Computed values

According to LDA, C₄H₁₀F₄GeS₂ (space group P2₁/c, #14) (remark: doubtful) has an orientationally averaged effective hole mass (harmonic average) of 7.338 m0.